crystal	symmetry	system	theory	remark	result
NPW3	I4/mcm, No. 140	-	LDA	doubtful: it includes the strain energy of another functional's geometry	ΔE_f -0.2 eV atom⁻¹
W2CrSe4Te2	P3m1	-	HSE	-	calculated bandgap 1.2 eV
Au5PdZn4	Cmmm, No. 65	in the unit cell of PdAu5Cu4	HSE	-	density of states within about 0.2 eV of the Fermi energy 0.241 states/eV per atom
CdGeLi2S4	I-42m, No. 121	-	HSE	-	m_e* 0.26 m0
Ag2AlTi	P4/mmm, No. 123	-	LAK	-	magnetic moment 0.3 μB/atom
H6MnNaRb2	P-3m1, No. 164	-	SevenNet-0 (machine-learned potential)	-	C44 6.10 GPa; ν_VRH 0.208; v_L (polycrystal) 2.849 km/s; shear sound speed (polycrystalline) 1.729 km/s; Debye temperature Θ_D from the average sound velocity 216.7 K
O4Rb3Re	Imm2, No. 44	-	r2SCAN0	-	reflectivity R(λ = 589 nm) 7.971 %; n(589 nm) 1.787; Im(ñ) at 589 nm 0.000; n(193 nm) 2.114; Im(ñ) at 193 nm 0.336
TiPdAu	I4mm	-2% uniaxial strain along [110]	SevenNet-l3i5 (machine-learned potential)	-	average volume per atom 16 Å^3/atom
GeTiV	P-62m, No. 189	-	GGA-PBEsol	-	ΔE_f -0.5 eV atom⁻¹
MgCdIn4Se8	R3m	-	PET-OMat-S (machine-learned potential)	-	ΔE_f -0.6 eV atom⁻¹
Ag2Bi4Mg2Sr3	P-3m1, No. 164	(0001) in-plane biaxial strain of +2.4%, no out-of-plane cell relaxation	SCAN0	-	calculated E_g^dir 0.597 eV
C28H32CdO9	C2, No. 5	pressure: 1.5 GPa	mBEEF	-	m_e* 3.06 m0